{"compound": "MoSi3O8", "space_group": "P-4m2", "system": "12 GPa", "method": "rSCAN", "density of states within about 0.4 eV of the Fermi energy [states/eV per atom]": 0.179, "spin polarization near the Fermi level [%]": -20.44, "largest local spin magnetic moment μ_spin [μ_B]": 0.462}
{"compound": "Fe8Co7Ni", "space_group": "P4/mmm", "system": "+2% (001) biaxial strain, out-of-plane dimension fixed", "method": "DFT (PBE)", "remark": "doubtful", "density of states within about 0.4 eV of the Fermi energy [states/eV per atom]": 0.812, "spin polarization near the Fermi level [%]": -62.79, "strain energy [meV per atom]": 10.56}
{"compound": "Ti3VSi8", "space_group": "C222", "system": "-1% isotropic strain within the (001) plane", "method": "DFT (PBEsol)", "density of states within about 0.4 eV of the Fermi energy [states/eV per atom]": 0.300, "strain energy [meV per atom]": 3.392, "average in-plane stress (tensile positive) [GPa]": -4.143}
{"compound": "Ti4TaNb2Al9", "space_group": "Pmmm", "system": "+2% isotropic strain within the (010) plane", "method": "DFT (PBEsol)", "density of states within about 0.4 eV of the Fermi energy [states/eV per atom]": 0.617}
{"compound": "ordered Nb0.5Ta0.5N", "space_group": "P-6m2", "system": "-1.5% isotropic strain within the (0001) plane", "method": "DFT (PBE)", "remark": "doubtful", "density of states within about 0.4 eV of the Fermi energy [states/eV per atom]": 0.174}
{"compound": "Pd3Ni4Ge4Si", "space_group": "I4mm", "system": "+2% isotropic strain within the (001) plane", "method": "LAK", "density of states within about 0.4 eV of the Fermi energy [states/eV per atom]": 0.396}
{"compound": "Sn7C3Ge4", "space_group": "R3m", "method": "revTPSS", "density of states within about 0.4 eV of the Fermi energy [states/eV per atom]": 0.149}
{"compound": "Ga2Al4N3Sb3", "space_group": "P3m1", "system": "at 2 GPa", "method": "r2SCAN meta-GGA", "density of states within about 0.4 eV of the Fermi energy [states/eV per atom]": 0.260}
{"compound": "W2MoN3", "space_group": "R3", "system": "-0.8% isotropic strain within the (0001) plane", "method": "DFT (PBE)", "density of states within about 0.4 eV of the Fermi energy [states/eV per atom]": 0.648}
{"compound": "δ-MoN", "space_group": "P63mc", "system": "-3% uniaxial strain along [1-100]", "method": "DFT (PBEsol)", "remark": "doubtful: the cells may differ in a second way, such as a distortion that only some of them made, so their differences needn't come from the stated change", "density of states within about 0.4 eV of the Fermi energy [states/eV per atom]": 0.427, "strain energy [meV per atom]": 14.57, "stress along the uniaxial loading direction (positive for tension) [GPa]": -15.11}
{"compound": "Co2Ni3Si10", "space_group": "Immm", "method": "DFT (PBEsol)", "density of states within about 0.4 eV of the Fermi energy [states/eV per atom]": 0.168}
{"compound": "HfZr2N3", "space_group": "P-3m1", "system": "+2.4% uniaxial strain along [11-20], other dimensions held", "method": "DFT (PBEsol)", "density of states within about 0.4 eV of the Fermi energy [states/eV per atom]": 0.326, "strain energy [meV per atom]": 9.391, "stress along the uniaxial loading direction (positive for tension) [GPa]": 10.79}
{"compound": "CuInI4", "space_group": "R-3m", "method": "optB88-vdW", "density of states within about 0.4 eV of the Fermi energy [states/eV per atom]": 0.856}
{"compound": "CaMgCuS3", "space_group": "P-62m", "method": "DFT (PBEsol)", "remark": "doubtful", "density of states within about 0.4 eV of the Fermi energy [states/eV per atom]": 0.503}
{"compound": "ordered Zr0.25Ti0.75GeSi", "space_group": "C2", "system": "ε_[001] = -0.5%, uniaxial", "method": "r2SCAN meta-GGA", "density of states within about 0.4 eV of the Fermi energy [states/eV per atom]": 0.337, "strain energy [meV per atom]": 0.406, "stress along the uniaxial loading direction (positive for tension) [GPa]": -1.579}
{"compound": "ordered Ta0.5Nb0.5Si2", "space_group": "P2", "method": "revPBE", "density of states within about 0.4 eV of the Fermi energy [states/eV per atom]": 0.304}
{"compound": "MgMn6Sn6", "space_group": "P6/mmm", "system": "no spin", "method": "DFT-LDA", "remark": "doubtful", "density of states within about 0.4 eV of the Fermi energy [states/eV per atom]": 1.667}
{"compound": "TaNi6Ge3Si3", "space_group": "P-6m2", "method": "DFT (PBE)", "remark": "doubtful: the average over energy may be far from the value at the Fermi level itself, and can even change the other way", "density of states within about 0.4 eV of the Fermi energy [states/eV per atom]": 0.534}
{"compound": "La3FeAl2O9", "space_group": "P4/mmm", "system": "+2% uniaxial strain along [001]", "method": "DFT (PBEsol)", "density of states within about 0.4 eV of the Fermi energy [states/eV per atom]": 0.176, "spin polarization near the Fermi level [%]": -50.70, "largest local spin magnetic moment μ_spin [μ_B]": 2.221, "strain energy [meV per atom]": 3.653, "stress along the uniaxial loading direction (positive for tension) [GPa]": 5.470}
{"compound": "ordered Si1.5Ge0.5C", "space_group": "Cm", "method": "DFT (PBEsol)", "density of states within about 0.4 eV of the Fermi energy [states/eV per atom]": 0.175}
{"compound": "ordered W0.5Mo0.5Al5", "space_group": "P312", "system": "+2% isotropic strain within the (0001) plane", "method": "r2SCAN meta-GGA", "density of states within about 0.4 eV of the Fermi energy [states/eV per atom]": 0.191}
{"compound": "PdPtGeSi", "space_group": "Pm", "method": "DFT-LDA", "density of states within about 0.4 eV of the Fermi energy [states/eV per atom]": 0.266}
{"compound": "MoPtS4", "space_group": "P-3m1", "system": "ε_[0001] = +2%, uniaxial", "method": "GFN1-xTB (tight binding)", "density of states within about 0.4 eV of the Fermi energy [states/eV per atom]": 0.380}
{"compound": "Si7C6Ge", "space_group": "R3m", "system": "at 1.5 GPa", "method": "GFN1-xTB (tight binding)", "density of states within about 0.4 eV of the Fermi energy [states/eV per atom]": 0.171}